Computed values

At the PBEsol+SOC level, Fe2Ni3Cu intermetallic (P4/mmm) shows a density of states within about 0.2 eV of the Fermi energy of 0.729 states/eV per atom, a largest atomic spin magnetic moment of 2.513 μ_B and a largest orbital moment magnitude on any atom of 0.053 μ_B. At the SCAN level, In2NAs (P-4m2) (-2.4% biaxial strain in the (001) plane) shows a density of states within about 0.2 eV of the Fermi energy of 0.206 states/eV per atom and a Fermi velocity averaged over the Fermi surface of 3.185 10⁵ m/s. According to DFT (PBEsol), Hf2Zr2CN3 (Cmmm) has a density of states within about 0.2 eV of the Fermi energy of 0.257 states/eV per atom, a modulus of rigidity (Hill average) of 175.4 GPa, an E_Hill of 432.1 GPa, a VRH Poisson's ratio of 0.231, a speed of sound (longitudinal, polycrystalline) of 6.941 km s⁻¹ and a v_t (polycrystal) of 4.104 km s⁻¹. According to r2SCAN meta-GGA, ZrNi2Si2 (I4/mmm) (-0.75% biaxial strain in the (110) plane) has a density of states within about 0.2 eV of the Fermi energy of 0.535 states/eV per atom, an elastic strain energy of 1.552 meV atom⁻¹ and a direction-averaged in-plane stress σ_ip (positive for tension) of -2.531 GPa.